Simulation summary

When TlCdFCl2 [P21/m, no. 11] is calculated with r²SCAN+rVV10, the a is 7.787 angstrom, the length of lattice vector b is 3.897 angstrom, the lattice parameter c is 8.348 angstrom, the mass per unit volume is 5.590 g/cm^3, the average nearest-neighbor distance is 2.441 angstrom and the β angle of the conventional unit cell is 107.5 degrees. We ran PBEsol on Au4Ag [I4/mmm, no. 139] (remark: without LO-TO splitting) and found that its highest phonon wavenumber at q = 0 (without LO–TO splitting) is 161 cm⁻¹.